When tin triphosphide (Pmm2) is calculated with r2SCAN (remark: doubtful), the mean Fermi velocity is 5.498 10⁵ m/s.
When Ni2CuGa (P4/mmm) (on the lattice of Pt2CuGa) is calculated with PBEsol (remark: doubtful), the mean Fermi velocity is 3.087 10⁵ m/s.
When VW (Fd-3m) is calculated with r2SCAN (remark: doubtful), the mean Fermi velocity is 5.055 10⁵ m/s.
We ran HSE06 on MgSn (Pm-3m) (remark: doubtful) and found that its mean Fermi velocity is 15.76 10⁵ m/s.
We ran LDA on AuCuSr2 (R3m) (remark: doubtful) and found that its mean Fermi velocity is 4.562 10⁵ m/s.
When NiSn2 (Fm-3m) is calculated with r2SCAN (remark: doubtful), the mean Fermi velocity is 9.038 10⁵ m/s.
We ran optB88-vdW on L12 Pt3Ag (Pm-3m) and found that its mean Fermi velocity is 4.024 10⁵ m/s.
We ran r²SCAN+rVV10 on LaNiPtGa (R3m) (remark: doubtful) and found that its mean Fermi velocity is 4.817 10⁵ m/s.
We ran MGGAC on CNNb2 (P3m1) (remark: doubtful) and found that its mean Fermi velocity is 3.391 10⁵ m/s.
When Ca2Cu (I4/mmm) is calculated with r2SCAN, the mean Fermi velocity is 4.489 10⁵ m/s, the Drude plasma energy (mean over directions) is 4.854 eV, the Drude plasma energy (in the basal plane) is 4.819 eV, the Drude plasma energy (along c) is 4.924 eV, the resistivity times mean free path, ρλ (mean over directions) is 13.07 10⁻¹⁶ Ω m² and the resistivity times mean free path, ρλ (in the basal plane) is 12.90 10⁻¹⁶ Ω m².
We ran AM05 on CuPdSb2 (P-3m1) (remark: doubtful) and found that its mean Fermi velocity is 7.130 10⁵ m/s.
When CuHfScZn (P4mm) is calculated with r2SCAN (remark: doubtful), the mean Fermi velocity is 2.332 10⁵ m/s.
When CuSi (Immm) (at 10 GPa) is calculated with AM05 (remark: doubtful), the mean Fermi velocity is 8.194 10⁵ m/s.
We ran LAK on Nb2V (P-3m1) (remark: doubtful) and found that its mean Fermi velocity is 2.986 10⁵ m/s.
We ran r²SCAN+rVV10 on NbZn (P2_1/m) (remark: doubtful) and found that its mean Fermi velocity is 3.265 10⁵ m/s.
When L12 PtPd3 (Pm-3m) (-3% biaxial strain in the (001) plane, other dimensions held) is calculated with r2SCAN (remark: doubtful), the mean Fermi velocity is 2.814 10⁵ m/s.
We ran PBEsol on NiAs-type titanium monoselenide (P6_3/mmc) (+2% biaxial strain in the (11-20) plane) (remark: doubtful) and found that its mean Fermi velocity is 2.450 10⁵ m/s.
When indium bismuthide (P4/nmm) (+1.6% biaxial strain in the (001) plane) is calculated with r²SCAN-L, the mean Fermi velocity is 5.917 10⁵ m/s and the mean in-plane stress, positive in tension is 0.677 GPa.
When PdV (P4/nmm) (on the lattice of TaPd) is calculated with r2SCAN (remark: doubtful), the mean Fermi velocity is 2.284 10⁵ m/s.